Calculated properties

Task: estimate the revPBE+D3(BJ) result for AsBNP in P3m1.
Answer: formation energy 0.31 eV/atom

Q: What does DFT (PBEsol) give for TiNb2TaC4 in P2/m ((100) biaxial strain, ε = +2.4%)?
A: The theoretical band gap is 0.00 eV.

Q: What does DFT (r2SCAN) give for Ba2ZrTiO6 in P4/mmm (+2% [001] uniaxial strain)?
A: The mean transverse strain is -0.446 %.

Task: estimate the DFT (PBE) result for V2Co3Cu3 in C2/m.
Answer: formation energy 0.01 eV/atom

Q: What does PBE+D3(BJ) give for Se3Cl2 in P2_1/c (-2.4% [100] uniaxial strain) (remark: doubtful)?
A: The electron effective mass is 0.86 m_e.

Task: estimate the DFT (r2SCAN) result for YGa4AlN6 in Cm.
Answer: theoretical band gap 2.60 eV

Task: estimate the PBE+D4 result for NaBiF2Br2 in P4mm ((001) biaxial strain, ε = -1%).
Answer: theoretical smallest direct gap 1.419 eV

Task: estimate the DFT (PBE) result for LiZn in R-3m (1.5 GPa).
Answer: density of states within about 0.2 eV of the Fermi level 0.324 states/eV per atom and mean Fermi velocity 9.822 10⁵ m/s

Q: What does r2SCAN+rVV10 give for HfTi2NbO8 in Imm2 (remark: doubtful: it includes the strain energy of another functional's geometry)?
A: The formation energy is -3.40 eV/atom.

Task: estimate the DFT (r2SCAN) result for HfNbN2 in Pmmn.
Answer: density of states within about 0.2 eV of the Fermi level 0.278 states/eV per atom

Task: estimate the DFT (r2SCAN) result for BrF3 in Cmc2_1.
Answer: hole mass (harmonic mean over directions) 1.798 m_e

Task: estimate the PBE+D3(BJ) result for Mo3VS8 in Pmm2 (+1% biaxial strain in the (010) plane).
Answer: volume 17.3 Å³/atom